NaHZnSiO4 (space group P212121), +2.25% biaxial strain in the (100) plane, other dimensions held by DFT-PBEsol → nearest-neighbor distance averaged over all atoms 1.618 Å, minimum first-shell coordination distance d_min of Na 2.480 Å, maximum first-shell Na–neighbour separation r_max 2.843 Å